Within HSE06 on r²SCAN geometries, an O atom (neighbours Ga at 2.00 Å (which has 5 O), In at 2.11 Å (4 O), Zn at 2.14 Å (4 O), In at 2.26 Å (5 O); 2.76 Å from the defect) at an O vacancy (charge +2; the missing O was bonded to 2 In, 1 Ga and 1 Zn; nearest metals Ga at 2.0 Å, Zn at 2.0 Å, In at 2.2 Å, In at 2.7 Å and In at 2.8 Å) in underdense amorphous InGaZnO4 of density 5.53 g/cm³ (remark: such values missed their lab check; a learned potential made the glass) is found to have a quadrupole coupling C_Q of ¹⁷O of 2.79 MHz and a field-gradient asymmetry η of 0.36.